Calculated properties

Within DFT (PBE), GaInSc₂O₆ (#146) is found to have an enthalpy of formation of -2.55 eV per atom.

A neutral Se vacancy in TaWS2Se2 (P-6m2) (24-atom cell, from the pure elements) was studied in r2SCAN+D3(BJ), where its formation energy equals 3.37 eV.

Carbon substituting for nitrogen (site 2 of 3) in B₄N₃As (#156) (C doping level: 8.33%) was studied in DFT (PBEsol), where its unit cell dimension a equals 2.736 Å, its c equals 9.380 Å, its average nearest-neighbor distance at the 4-coordinate dopant site equals 1.617 Å and its change in cell volume per atom equals 1.989 %.

Within PET-OMat-S (machine-learned potential), Zr₂Hf₂C₃N (#166) is found to have a C44 of 170.7 GPa, a polycrystalline Poisson's ratio ν (Hill average) of 0.209, a longitudinal sound speed in the polycrystalline material of 6.826 km s⁻¹, a v_t (polycrystal) of 4.139 km s⁻¹ and a Debye temperature derived from elastic moduli of 585.0 K.

Within SCAN, BiP (R3m) (remark: doubtful: it includes the strain energy of another functional's geometry) is found to have an enthalpy of formation of 0.18 eV per atom.

Within DFT-LDA, Ge₂STe (#26) is found to have a volume per atom of 22.9 Å³ per atom.

Within DFT-LDA, a nanosheet of Sc₂Ge₂S₅ (#164) (2 layers thick) is found to have an electron affinity of 5.37 eV.

The (101̄0) facet of FeRbCl₃ (#194) (12.2 Å thin film) was studied in r2SCAN meta-GGA, where its ⟨d_NN⟩ equals 2.644 Å, its vertical distance between the film's topmost and bottommost nuclei equals 9.964 Å and its shortest interatomic distance equals 2.425 Å.

Within DFT-LDA, P substituting for Se (site 1 of 4) in NbW3Se8 (Pmm2) (12.5% P) is found to have a D(E) averaged from about 0.4 eV below to about 0.4 eV above E_F of 0.476 states/eV per atom.

The (010) surface of Cd3ZnS2Se2 (Cm) (6.2 Å film) was studied in PET-OMAD-S (machine-learned potential), where its surface formation energy equals 0.36 J m-2.

Within PBE+D3(BJ), Bi substituting for Sn in TiSnSe4 (P2/m) (1 in 4) is found to have a D(E) averaged from about 0.4 eV below to about 0.4 eV above E_F of 0.336 states/eV per atom.

Within HSEsol, the (112̄0) facet of Al₂InP₃ (#156) (5.9 Å thin film) is found to have an electron affinity of 4.85 eV.

Neutral interstitial fluorine in silica (#1) (24-atom supercell) was studied in r2SCAN meta-GGA, where its total magnetization of the cell equals 1 μ_B and its maximum site-projected spin moment equals 0.712 μ_B.

Within DFT (PBEsol), VReB4 (P-6m2) is found to have a minimum optical phonon frequency ω_min at the Γ point (imaginary modes negative) of 212.3 cm-1.

Within DFT (PBE), the (0 1 0) facet of In₂Cu (#12) (5.3 Å thin film) is found to have an electron work function of 4.01 eV.

The (112̄0) facet of Al₄AsSb₃ (#160) (6.4 Å thin film) was studied in PBE+D3(BJ), where its electron affinity equals 4.86 eV.